First-principles data

Within transition-state theory on rev-vdW-DF2//r2SCAN+rVV10, trichloro(cyclopentadienyl)hafnium adsorbed on a full inhibitor layer of (dimethylamino)trimethylsilane (bound by SiMe3(NMe2) → SiC5H14N* + ½ H2; 2.0 per nm²), less one molecule per cell, on clean W(110) (supercell area 1.48 nm², p_gas = 10 Pa) (remark: not checked against measurements; with estimated vibrations) is found to have a log10 of the equilibrium fractional coverage by the intact molecule, ignoring reactions (250 °C) of 0.0. Bis(cyclopentadienyl)dihydridomolybdenum adsorbed on a full inhibitor layer of butanethiol (bound by BuSH → C4H9S* + ½ H2; 5.9 per nm²), less one molecule per cell, on clean Mo(110) (supercell area 1.54 nm², p_gas = 10 Pa) was studied in transition-state theory on optB88-vdW//r2SCAN+rVV10 (remark: not checked against measurements; with estimated vibrations), where its log10 of the equilibrium fractional coverage by the intact molecule, ignoring reactions (250 °C) equals -7.0. Dicarbonyl(methylcyclopentadienyl)(nitrosyl)molybdenum adsorbed on a full inhibitor layer of bis(dimethylamino)dimethylsilane (bound by SiMe2(NMe2)2 + H* → SiC4H12N* + C2H7N; 1.8 per nm²) on amorphous Al₂O₃ with 7.2 OH per 100 Å² of surface (supercell area 1.11 nm², p_gas = 10 Pa) was studied in transition-state theory on ωB97M-V//r2SCAN+rVV10 (remark: not checked against measurements; one patch of a glass that a learned potential made; the slab has a lower form; with estimated vibrations), where its log10 of the equilibrium fractional coverage by the intact molecule, ignoring reactions (250 °C) equals -8.0. Tetrakis(dimethylamido)hafnium adsorbed on a full inhibitor layer of 1,3-diisopropylimidazol-2-ylidene (bound by IiPr + H* → C9H17N2*; 0.7 per nm²) on amorphous SiO₂ with 4.1 OH per 100 Å² of surface (supercell area 1.45 nm², p_gas = 10 Pa) was studied in transition-state theory on ωB97M-V//r2SCAN+rVV10 (remark: not checked against measurements; one patch of a glass that a learned potential made; the slab has a lower form; with estimated vibrations), where its log10 of the equilibrium fractional coverage by the intact molecule, ignoring reactions (250 °C) equals -4.4.